First-principles data

r2SCAN meta-GGA predicts that PtVO4 in No. 109 (remark: without scattering by spins) has a phononic thermal conductivity κph parallel to the crystallographic a axis at room temperature from the BTE at the r2SCAN level of 19.20 W m-1 K-1, a b-axis κl at room temperature obtained by solving the BTE with the r²SCAN functional of 19.20 W m-1 K-1, a c-axis lattice thermal conductivity at room temperature from the Boltzmann transport equation with r2SCAN of 30.34 W m-1 K-1, a κL (avg., isotopically pure, 300 K, r2SCAN-BTE) of 22.98 W m-1 K-1 and a lattice thermal conductivity along the most conductive direction at room temperature (BTE, r2SCAN) of 30.34 W m-1 K-1.
ensemble Monte Carlo (on r2SCAN's valleys corrected by HSE06) gives zinc silicate-III a (v_peak − vd(2E_peak))/v_peak for electrons of 27 %, a peak electron drift velocity of 2.33 10⁷ cm/s, a field required for 90% of maximum electron velocity of 500 kV/cm, a MC-simulated electron mobility μn along the applied field of 110 cm² V⁻¹ s⁻¹, a field strength at which the electron drift velocity vd peaks of 650 kV/cm and an ensemble-averaged electron energy at a field strength of 300 kV/cm of 0.093 eV.